Calculations on CsAg2Br3 (cesium silver bromide) (No. 63) with r²SCAN yield a formation energy of -1.08 eV per atom. Calculations on a Si atom occupying a Ga lattice site (Si(Ga)) in Cu2InGaO4 (copper indium gallium oxide) (No. 164) (1/4 substitution) with r²SCAN yield a substitution energy of 0.29 eV. Calculations on the (11-20) facet of FeCo3 intermetallic (No. 166) (4.9 Å thick film) with HISS yield a computed band gap of 0.00 eV. With GGA-PBEsol, we obtain for a neutral missing Hf atom (v(Hf)) (3-fold site) in Hf4C3S (No. 166) (32-atom host supercell) a density of states within about 0.4 eV of the Fermi level of 0.151 states/eV per atom. Calculations on LaYBiTe (lanthanum yttrium bismuth telluride) (No. 160) with HSE06 yield a computed band gap of 0.00 eV. Calculations on ordered CdSe0.25Te0.75 (No. 38) with Stillinger-Weber (force field) yield a bulk modulus of 45 GPa. Calculations on a Ge atom occupying a C lattice site (Ge(C)) (site 1 of 8) in MoW2Si5C8 (No. 160) (12.5% Ge-doped) with WC yield a density of states within about 0.4 eV of the Fermi level of 0.398 states/eV per atom. Calculations on a neutral P interstitial in In4PAsSb2 (I-42m) (32-atom cell, from the pure elements) with GGA-PBEsol (remark: doubtful: it includes the strain energy of another functional's geometry) yield a formation energy of 1.95 eV. With GGA-PBEsol, we obtain for a (010)-oriented film of KCNS (around 13 angstroms thick, outermost sulfur swapped out for oxygen) a mean distance to the nearest neighbour of 1.696 Å, a height between the outermost atoms of 11.66 Å and a distance from a replaced site to the nearest atom of the rest of the film of 1.219 Å. With r2SCAN+D3(BJ)-ATM, we obtain for the (001) facet of CaPdCd intermetallic (No. 62) (8.4 Å thick film) (remark: doubtful) a density of states within about 0.2 eV of the Fermi level of 0.514 states/eV per atom. With r²SCAN, we obtain for the (100) facet of TiRu4Ge3 (titanium ruthenium germanide) (No. 139) (4.2 Å thick film) a work function of 4.72 eV. Calculations on the (100) facet of ZrInTe (zirconium indium telluride) (No. 139) (8.0 Å thick film) with GAM (remark: doubtful) yield a density of states within about 0.2 eV of the Fermi level of 0.783 states/eV per atom. With r²SCAN, we obtain for ScRh6As4 (scandium rhodium arsenide) (No. 187) a lattice constant a of 7.210 Å and a lattice constant c of 3.720 Å. Calculations on a Si atom occupying a Ge lattice site (Si(Ge)) in Ni5Al2Ge (nickel aluminum germanide) (No. 12) (1/4 substitution) with r²SCAN yield a substitution energy of -0.61 eV. Calculations on the (110) surface of AgAt (F-43m) (7.0 Å film) with GGA-PBEsol yield a surface energy of 0.10 J/m². Calculations on a Tl atom occupying a Hg lattice site (Tl(Hg)) in tiemannite (HgSe) (1/16 substitution) with r²SCAN yield a lattice constant a of 6.218 Å, a mean distance from the doped site to its 4 nearest neighbours of 2.740 Å and a change in volume per atom of 1.279 %. With r²SCAN, we obtain for the (010) surface of InGa4As5 (Cm) (8.1 Å film) an ionization potential of 5.20 eV. With HSE12s, we obtain for the (100) surface of Ag2HgGeTe4 (I-42m) (6.3 Å film) an ionization potential of 5.69 eV. Calculations on a P atom occupying a B lattice site (P(B)) in Ru7B3 (ruthenium boride) (No. 186) (1/12 substitution) with r²SCAN yield a lattice constant a of 7.505 Å, a lattice constant c of 4.730 Å, a mean distance from the doped site to its 6 nearest neighbours of 2.266 Å and a change in volume per atom of 1.509 %. Calculations on PdNiZn5 intermetallic (No. 123) with GGA-PBEsol yield a lattice constant a of 3.997 Å and a lattice constant c of 6.126 Å. With MACE-MPA-0 (machine-learned potential), we obtain for MoRh8 (I4/mmm) a formation energy of -0.11 eV per atom. With r2SCAN+SOC, we obtain for the (110) facet of RhCu5 intermetallic (No. 123) (11.0 Å thick film) a work function of 4.73 eV. Calculations on a neutral missing Ga atom (v(Ga)) (4-fold site) in Ca2Pd4Ga3Sb (calcium palladium gallium antimonide) (No. 115) (30-atom host supercell) with r2SCAN+SOC yield a density of states within about 0.4 eV of the Fermi level of 0.446 states/eV per atom. Calculations on a neutral B vacancy in Al2GaB3N6 (P31m) (36-atom cell) with mBJ yield a net spin moment of the cell of 3 μB and a largest spin moment on one atom of 0.546 μB. Calculations on a W atom occupying a Ti lattice site (W(Ti)) in Ti2VAu intermetallic (No. 131) (1/16 substitution) with LDA yield a density of states within about 0.4 eV of the Fermi level of 1.075 states/eV per atom. Calculations on a neutral In vacancy in Y6PtIn2 (P-62m) (27-atom cell, from the pure elements) with MACE-MPA-0 (machine-learned potential) yield a formation energy of 2.16 eV. With LDA, we obtain for Fe4Ir7Ni intermetallic (No. 164) a density of states within about 0.4 eV of the Fermi level of 1.385 states/eV per atom, a largest spin moment on one atom of 0.000 μB and a spin polarisation near the Fermi level of 7.60 %. Calculations on the (10-10) facet of Sc6FeSe2 (scandium iron selenide) (No. 189) (19.0 Å thick film) with r²SCAN (remark: doubtful: the cells may differ in a second way, such as a distortion that only some of them made, so their differences needn't come from the stated change) yield a mean distance to the nearest neighbour of 2.704 Å and a shortest distance between two atoms of 2.475 Å. Calculations on the (110) facet of PdNiCu4 intermetallic (No. 123) (9.4 Å thick film) with WC yield a work function of 4.74 eV. Calculations on a neutral native Cl interstitial (Cl(i)) in ordered CsCl0.25I0.75 (No. 65) (32-atom host supercell) with r²SCAN yield a largest shift of a host atom of 0.393 Å. Calculations on Y2ZrZn3 intermetallic (No. 164) with r²SCAN yield a lattice constant a of 4.913 Å and a lattice constant c of 6.045 Å. Calculations on a Ge atom occupying an Al lattice site (Ge(Al)) in Y3AlN (yttrium aluminum nitride) (No. 221) (1/7 substitution) with r2SCAN+rVV10 yield a substitution energy of -0.46 eV.